Calculated properties

- the gas-phase reaction Mo(NMe2)4 + NH3 → Mo(NH2)(NMe2)3 + HNMe2: transition-state theory on r²SCAN-D4//PBE0-D3(BJ) (remark: not checked against measurements; the barrier from the reactants' complex may be much higher) log10 of the pseudo-first-order rate constant in s⁻¹ at 100 Pa of co-reactant and 200 °C -3.7, log10 of the pseudo-first-order rate constant in s⁻¹ at 100 Pa of co-reactant and 300 °C -2.7, log10 of the pseudo-first-order rate constant in s⁻¹ at 100 Pa of co-reactant and 400 °C -1.9
- gas-phase reaction In(NMe2)3 + NH3 → In(NH2)(NMe2)2 + HNMe2: transition-state theory on CCSD(T)//PBE0-D3(BJ) (remark: not checked against measurements; the saddle lies below the separated products; the reactants first form a complex; the barrier from the reactants' complex may be much higher) log10 of the pseudo-first-order rate constant in s⁻¹ at 100 Pa of co-reactant and 200 °C 4.1, log10 of the pseudo-first-order rate constant in s⁻¹ at 100 Pa of co-reactant and 300 °C 3.9, log10 of the pseudo-first-order rate constant in s⁻¹ at 100 Pa of co-reactant and 400 °C 3.7
- gas-phase reaction Ti(OEt)4 + H2O → Ti(OH)(OEt)3 + EtOH: transition-state theory on CCSD(T)//PBE0-D3(BJ) (remark: not checked against measurements; the saddle lies below the separated products; the barrier from the reactants' complex may be much higher) log10 of the pseudo-first-order rate constant in s⁻¹ at 100 Pa of co-reactant and 200 °C 0.1, log10 of the pseudo-first-order rate constant in s⁻¹ at 100 Pa of co-reactant and 300 °C 0.3, log10 of the pseudo-first-order rate constant in s⁻¹ at 100 Pa of co-reactant and 400 °C 0.6
- gas-phase reaction TiF4 + H2O → TiF3(OH) + HF: transition-state theory on ωB97M-V//PBE0-D3(BJ) (remark: not checked against measurements; the saddle lies below the separated products; the barrier from the reactants' complex may be much higher) log10 of the pseudo-first-order rate constant in s⁻¹ at 100 Pa of co-reactant and 200 °C -0.7, log10 of the pseudo-first-order rate constant in s⁻¹ at 100 Pa of co-reactant and 300 °C 0.0, log10 of the pseudo-first-order rate constant in s⁻¹ at 100 Pa of co-reactant and 400 °C 0.5
- gas-phase reaction SiMe3Cl + H2O → SiMe3(OH) + HCl: transition-state theory on ωB97M(2)//PBE0-D3(BJ) (remark: not checked against measurements; the barrier from the reactants' complex may be much higher) log10 of the pseudo-first-order rate constant in s⁻¹ at 100 Pa of co-reactant and 200 °C -9.4, log10 of the pseudo-first-order rate constant in s⁻¹ at 100 Pa of co-reactant and 300 °C -7.3, log10 of the pseudo-first-order rate constant in s⁻¹ at 100 Pa of co-reactant and 400 °C -5.9
- the gas-phase reaction Bi(OiPr)3 + H2O → Bi(OH)(OiPr)2 + iPrOH: transition-state theory on ωB97M(2)//PBE0-D3(BJ) (remark: not checked against measurements; the barrier from the reactants' complex may be much higher) log10 of the pseudo-first-order rate constant in s⁻¹ at 100 Pa of co-reactant and 200 °C -0.1, log10 of the pseudo-first-order rate constant in s⁻¹ at 100 Pa of co-reactant and 300 °C 0.3, log10 of the pseudo-first-order rate constant in s⁻¹ at 100 Pa of co-reactant and 400 °C 0.7
- gas-phase reaction Ti(NMe2)4 + H2 → TiH(NMe2)3 + HNMe2: transition-state theory on r²SCAN-D4//PBE0-D3(BJ) (remark: not checked against measurements) log10 of the pseudo-first-order rate constant in s⁻¹ at 100 Pa of co-reactant and 200 °C -8.4, log10 of the pseudo-first-order rate constant in s⁻¹ at 100 Pa of co-reactant and 300 °C -6.3, log10 of the pseudo-first-order rate constant in s⁻¹ at 100 Pa of co-reactant and 400 °C -4.9
- the gas-phase reaction Rh(hfac)(C2H4)2 + H2 → RhH(C2H4)2 + Hhfac, hfac: hexafluoroacetylacetonato: transition-state theory on PBE0-D3(BJ) (remark: not checked against measurements; the saddle lies below the separated products; oxidative addition wasn't searched) log10 of the pseudo-first-order rate constant in s⁻¹ at 100 Pa of co-reactant and 200 °C -6.1, log10 of the pseudo-first-order rate constant in s⁻¹ at 100 Pa of co-reactant and 300 °C -4.2, log10 of the pseudo-first-order rate constant in s⁻¹ at 100 Pa of co-reactant and 400 °C -2.9
- the gas-phase reaction Pt(iPr-amd)2 + H2O → Pt(OH)(iPr-amd) + HiPr-amd, iPr-amd: N,N'-diisopropylacetamidinato: transition-state theory on ωB97M-V//PBE0-D3(BJ) (remark: not checked against measurements; the saddle lies below the separated products; the barrier from the reactants' complex may be much higher) log10 of the pseudo-first-order rate constant in s⁻¹ at 100 Pa of co-reactant and 200 °C -5.6, log10 of the pseudo-first-order rate constant in s⁻¹ at 100 Pa of co-reactant and 300 °C -4.3, log10 of the pseudo-first-order rate constant in s⁻¹ at 100 Pa of co-reactant and 400 °C -3.4
- gas-phase reaction TiBr4 + HF → TiFBr3 + HBr: transition-state theory on r²SCAN-D4//PBE0-D3(BJ) (remark: not checked against measurements; the barrier from the reactants' complex may be much higher) log10 of the pseudo-first-order rate constant in s⁻¹ at 100 Pa of co-reactant and 200 °C 1.2, log10 of the pseudo-first-order rate constant in s⁻¹ at 100 Pa of co-reactant and 300 °C 1.6, log10 of the pseudo-first-order rate constant in s⁻¹ at 100 Pa of co-reactant and 400 °C 2.0
- gas-phase reaction TeI2 + H2O → TeI(OH) + HI: transition-state theory on ωB97M-V//PBE0-D3(BJ) (remark: not checked against measurements; the barrier from the reactants' complex may be much higher) log10 of the pseudo-first-order rate constant in s⁻¹ at 100 Pa of co-reactant and 200 °C -13.5, log10 of the pseudo-first-order rate constant in s⁻¹ at 100 Pa of co-reactant and 300 °C -10.7, log10 of the pseudo-first-order rate constant in s⁻¹ at 100 Pa of co-reactant and 400 °C -8.7
- gas-phase reaction Hf(OiPr)4 + H2O → Hf(OH)(OiPr)3 + iPrOH: transition-state theory on ωB97M(2)//PBE0-D3(BJ) (remark: not checked against measurements; the saddle lies below the separated products; the reactants first form a complex; the barrier from the reactants' complex may be much higher) log10 of the pseudo-first-order rate constant in s⁻¹ at 100 Pa of co-reactant and 200 °C 1.4, log10 of the pseudo-first-order rate constant in s⁻¹ at 100 Pa of co-reactant and 300 °C 1.2, log10 of the pseudo-first-order rate constant in s⁻¹ at 100 Pa of co-reactant and 400 °C 1.1